Simulation summary

Si, Mn on a lattice site, charge 0, spin 3/2, about C3v symmetry, nucleus: Si with 4 Si at 2.33 to 2.36 Å, 3.96 Å from the atom with the most spin, mean of 3 alike / r²SCAN on HSE06 geometries (remark: may be spin-contaminated; the isotropic part lacks core polarization) / Fermi-contact hyperfine coupling a for silicon-29 -8.59 MHz / anisotropic part b of the silicon-29 hyperfine interaction (where A∥ = a + 2b) -1.10 MHz
4H-SiC [P63mc], interstitial N, 4H polytype, charge +2, spin 1/2, about Cs symmetry, nucleus: Si with 3 C at 1.83 to 1.86 Å and 1 N at 1.84 Å, 1.84 Å from the atom with the most spin, mean of 2 alike / r²SCAN on HSE06 geometries (remark: the isotropic part lacks core polarization) / Fermi-contact hyperfine coupling a for silicon-29 10.7 MHz / anisotropic part b of the silicon-29 hyperfine interaction (where A∥ = a + 2b) -0.39 MHz
β-Si$_{3}$N$_{4}$, vacancy on the N sublattice, charge 0, spin 1/2, on the N site with 3 Si at a mean 1.73 Å, about Cs symmetry, nucleus: Si with 3 N at 1.75 to 1.77 Å, 2.99 Å from the atom with the most spin / HSE (remark: the isotropic part lacks core polarization) / Fermi-contact hyperfine coupling a for silicon-29 -75.8 MHz / anisotropic part b of the silicon-29 hyperfine interaction (where A∥ = a + 2b) -9.70 MHz